DFT results

ferroelectric lithium niobate [R3c], Li-site Sr / r2SCAN (remark: this charge state isn't settled) / nearest-neighbour Sr–O distance, charge state 0: 2.26 Å / Sr off-site displacement, q = 0: 0.45 Å